First-principles data

gaseous SiH3SiH (name: silylsilylene) was studied in r²SCAN-D4//ωB97X-D3(BJ) (remark: not checked against measurements), where its vertical electron affinity equals 1.75 eV, its adiabatic electron affinity equals 1.90 eV and its anion vertical detachment energy equals 1.97 eV. gaseous GeMe2I (name: iododimethylgermanium) was studied in CCSD(T)//ωB97X-D3(BJ) (remark: not checked against measurements; probably a little low, as the bonds to iodine come out too short), where its vertical electron affinity equals 1.42 eV and its anion vertical detachment energy equals 2.82 eV. Within r²SCAN-D4//ωB97X-D3(BJ), gaseous Cu(OMe)2 (name: dimethoxocopper) (remark: not checked against measurements; the double hybrid and the other functionals disagree) is found to have a vertical electron affinity of 1.78 eV, an adiabatic electron affinity of 2.05 eV and an anion vertical detachment energy of 2.51 eV. Within r²SCAN-D4//ωB97X-D3(BJ), gaseous ZrI (name: zirconium monoiodide) (remark: not checked against measurements; a ground state's spin is unsure; probably a little low, as the bonds to iodine come out too short) is found to have a vertical electron affinity of 0.91 eV. gaseous Cu(OAc) (name: (acetato)copper) was studied in B2GP-PLYP-D3(BJ)//ωB97X-D3(BJ) (remark: not checked against measurements), where its vertical electron affinity equals 0.80 eV, its adiabatic electron affinity (the anion is rearranged) equals 1.11 eV and its anion vertical detachment energy (the anion is rearranged) equals 1.92 eV. gaseous Cr(CO)3 (name: tricarbonylchromium) was studied in B2GP-PLYP-D3(BJ)//ωB97X-D3(BJ) (remark: not checked against measurements; a ground state's spin is unsure), where its vertical electron affinity equals 1.02 eV, its adiabatic electron affinity equals 1.26 eV and its anion vertical detachment energy equals 1.28 eV. Within PBE0-D3(BJ)//ωB97X-D3(BJ), gaseous IrO2I2 (name: diiododioxoiridium) (remark: not checked against measurements; probably a little low, as the bonds to iodine come out too short) is found to have a vertical electron affinity of 2.97 eV and an anion vertical detachment energy of 4.41 eV. Within CCSD(T)//ωB97X-D3(BJ), gaseous GaBr2I (name: dibromoiodogallium) (remark: not checked against measurements; probably a little low, as the bonds to iodine come out too short) is found to have a vertical electron affinity of 0.74 eV and an anion vertical detachment energy of 3.07 eV.